Q: What does DFT (r2SCAN) give for Ru3SiGe4 [P3m1] (under biaxial strain of -0.75% in the (0001) plane)?
A: The perpendicular strain ε_⊥ along the (0001) normal is 0.665 %.

Task: estimate the DFT (PBE) result for ZrTaC2 [R-3m].
Answer: mean atomic volume 12 Å³ per atom

Q: What does MS2 give for ordered PbS0.75Se0.25 [R-3m] (under 1.5 GPa)?
A: The computed minimum direct band gap is 0.469 eV.

Task: estimate the DFT (PBE) result for titanium disilicide [Fm-3m].
Answer: DOS near E_F (about ±0.2 eV) 1.111 states/eV per atom, avg. Fermi velocity v_F 3.387 10⁵ m/s and spin polarisation of the electronic states near the Fermi level 19.35 %